Simulation summary

1. Cu4Pd [P42/m]: DFT-PBEsol formation enthalpy -0.07 eV atom⁻¹
2. Y3TiSn2N2 [P3m1]: DFT-PBEsol calculated band gap 0.00 eV